DFT results

* hydroxylated bixbyite In2O3(111), with 3.4 bridging OH per nm², C atom (in C2H3O2; bonded to 2 O and C) of reacted acetic acid (split into C2H3O2 (on In) and H (on O)), coverage 0.56 per nm²: r2SCAN+rVV10 (remark: other products may be lower) min. C-O bond distance 1.25 Å, max. C-O bond distance 1.28 Å, r(C-C) 1.51 Å, Δz above the uppermost heavy atom of the adsorbate-free surface 0.9 Å